| Formula | Symmetry | Case | Theory | Remark | Enthalpy of formation [eV atom⁻¹] | observed |
|---|---|---|---|---|---|---|
| ordered MoS1.5Se0.5 | P3m1 | - | PBE+D3(BJ) | - | -0.93 | - |
| CuAlNI | R3m | - | DFT-PBEsol | - | 0.19 | - |
| ordered AlP0.25As0.75 | Amm2 | - | DFT-r2SCAN | - | -0.66 | - |
| RuCo3PtSi10 | Imm2 | - | DFT (LDA) | doubtful: it includes the strain energy of another functional's geometry | -0.52 | - |
| GaAlO3 | R3m | - | DFT-r2SCAN | doubtful: it includes the strain energy of another functional's geometry | -2.64 | - |
| hafnium oxide | P42/nmc | - | DFT-r2SCAN | - | -3.88 | HfO2 (phase not stated): formation enthalpy = -271.5 kcal/mol (298 K) |
| MnFePtNi5 | Immm | - | DFT-PBEsol | - | -0.12 | - |
| Hf3Zr2N5 | Immm | - | SevenNet-l3i5 (machine-learned potential) | - | -1.77 | - |
| Ge2Sb2Se5 | P-3m1 | - | DFT (LDA) | - | -0.25 | - |
| Cd2WC2 | Imm2 | - | DFT-PBEsol | - | 1.05 | - |
| YFe2Si2 | I4/mmm | - | BLYP | doubtful: it includes the strain energy of another functional's geometry | -0.48 | - |
| IrNi2Cu2 | R-3m | - | PET-OMat-S (machine-learned potential) | - | 0.04 | - |
| WO3 | P4/nmm | - | r2SCAN+rVV10 | - | -2.27 | WO3 (yellow, P21/c): formation enthalpy = -840 kJ/mol (298 K) |
| calcite-type gallium borate | R-3c | - | DFT (LDA) | doubtful: it includes the strain energy of another functional's geometry | -2.48 | - |
| TaCo2Cu | P3m1 | - | DFT-PBE | doubtful: it includes the strain energy of another functional's geometry | 0.26 | - |
| Sr3ZnVO6 | Cc | - | PBE+U | - | -2.77 | - |
| GeSb2Te4 | - | sheet | PET-OMat-S (machine-learned potential) | - | -0.10 | - |
| NbSnS3Se | P3m1 | - | DFT-r2SCAN | doubtful: it includes the strain energy of another functional's geometry | -0.74 | - |
| YScN2 | P3m1 | - | DFT-PBEsol | - | -1.94 | - |
| BaSrNiAsO6 | P4/nmm | - | rSCAN | doubtful: it includes the strain energy of another functional's geometry | -2.00 | - |
| Au4OS | P-43m | - | DFT-r2SCAN | - | -0.10 | - |
| Ca2TiMoO6 | P4/mmm | - | DFT-r2SCAN | doubtful: it includes the strain energy of another functional's geometry | -2.96 | - |
| ordered Ta0.5Nb0.5P | P3m1 | - | DFT-PBE | doubtful: it includes the strain energy of another functional's geometry | -0.15 | - |
| ordered Sn0.5Si0.5C | P3m1 | - | rSCAN | - | 0.37 | - |
| MoReSe4 | P-6m2 | - | DFT (LDA) | doubtful: it includes the strain energy of another functional's geometry | -0.42 | - |
| WGe2SiO8 | P3 | - | DFT-PBEsol | - | -1.92 | - |
| Zn2SeTe | P3m1 | - | DFT-r2SCAN | - | -0.67 | - |
| In3P2As | Imm2 | - | DFT-r2SCAN | - | -0.38 | - |
| Ca2ZnH6 | I4/mmm | - | DFT-r2SCAN | - | -0.41 | - |
| BaTi2Sb2S | P4/mmm | - | DFT-PBE | doubtful: it includes the strain energy of another functional's geometry | -0.98 | - |
| Pb2BiTaO6 | Pmna | - | vdW-DF-C09 | - | -1.86 | - |
| Co2InGe | Fm-3m | - | DFT-PBE | - | 0.11 | - |